optB88-vdW predicts that an Au_Ge center in chalcopyrite ZnGeAs2 (1-in-8 replacement) has a calculated gap between filled and empty levels of 0.000 eV.